Calculated properties

Q: What does WC give for hexagonal Nb$_{3}$Te$_{4}$ (niobium telluride) (P6$_{3}$/m)?
A: The density of states within about 0.4 eV of the Fermi energy is 0.481 states/eV per atom.

Q: What does r²SCAN give for Ag substituting for Zn in CdHg2ZnTe4 (P-42m) (1 in 4)?
A: The ΔE$_{sub}$ is 1.19 eV.

Task: estimate the LDA result for Ir substituting for Rh in CeRh2Si2 (I4/mmm) (1 in 10) (remark: doubtful: it includes the strain energy of another functional's geometry).
Answer: ΔE$_{sub}$ 0.06 eV

Task: estimate the HSE06 result for rhombohedral CdHg$_{3}$Se$_{3}$Te (R3m).
Answer: formation energy from the elements -0.39 eV/atom

Q: What does SG4 give for the (001) surface of monoclinic Sr$_{2}$SnS$_{3}$ (strontium tin sulfide) (C2/c) (11.9 Å slab)?
A: The electron affinity (EA) is 1.55 eV.

Task: estimate the HSE06 result for the (110) surface of Ta3Ru4Al (P4/mmm) (10.8 Å film).
Answer: calculated bandgap energy 0.00 eV

Q: What does LDA give for Mn3Fe4 (C2/m)?
A: The density of states within about 0.2 eV of the Fermi energy is 1.482 states/eV per atom, the spin polarization ratio near the Fermi energy is 36.53 % and the largest atomic spin magnetic moment is 1.939 Bohr magnetons.

Q: What does LDA give for Cu9AlIn2 (Immm) (remark: doubtful: it includes the strain energy of another functional's geometry)?
A: The enthalpy of mixing ΔH$_{mix}$ from the Fm$\bar{3}$m end members Cu$_{3}$Al and Cu$_{3}$In is -1.559 meV atom⁻¹.

Task: estimate the r²SCAN+rVV10 result for the (010) monoclinic intermetallic NiAuSn$_{4}$ surface (P2$_{1}$/c) (12.7 Å slab).
Answer: density of states within about 0.2 eV of the Fermi energy 0.476 states/eV per atom

Q: What does r²SCAN+SOC give for the (11$\bar{2}$0) hexagonal CaHSBr surface (P6$_{3}$mc) (6.5 Å slab) (remark: doubtful: it includes the strain energy of another functional's geometry)?
A: The surface energy per unit area is 0.36 J m⁻².

Task: estimate the r²SCAN+D3(BJ) result for substitutional Ta on the Ti site (next to 3 S and 3 Se) in triclinic Ti$_{2}$Pt$_{3}$S$_{5}$Se$_{5}$ (P1) (sublattice concentration 1/4).
Answer: unit-cell edge length a 3.561 angstrom, b 8.376 angstrom, c-axis length 10.96 angstrom, mean dopant-site bond length (CN = 6) 2.515 angstrom and ΔV$_{atom}$/V$_{atom}$ 0.104 %

Q: What does r²SCAN give for the (11$\bar{2}$0) surface of rhombohedral Ti$_{2}$NbMoC$_{4}$ (titanium niobium molybdenum carbide) (R$\bar{3}$m) (7.7 Å slab)?
A: The density of states within about 0.2 eV of the Fermi energy is 0.407 states/eV per atom.